DFT results

Formula; Space group; Theory; Elastic shear modulus [GPa]; Young's modulus [GPa]
ScZrMnNi3; R3m; DFT-r2SCAN; 77; 195